bare AlN(101̄0), band of the Al-N stretch of N bonded to Al and two C (mixed with the symmetric N-C stretch of CH3 bonded to N; one mode per cell) at the reacting site after the step SiMe3(NMe2) → SiMe3* + NMe2*, 0.9 nm² surface cell | PBEsol (remark: the product may have lower forms) | band position (harmonic approximation): 618 cm⁻¹
indium phosphide (InP) (F4̄3m), ordered alloy with C substituting for 1 of 8 P atoms, neutral In₈P₇C supercell, space group F4̄3m, (111)[112̄] shear, all other stress components relaxed | RPBE (remark: not checked against measurements; earlier instabilities weren't tested) | theoretical shear strength at the first true-stress peak: 4.06 GPa | shear strain (engineering) at peak stress: 36.8 % | relative change in theoretical shear strength compared with the undoped material: -7.9 %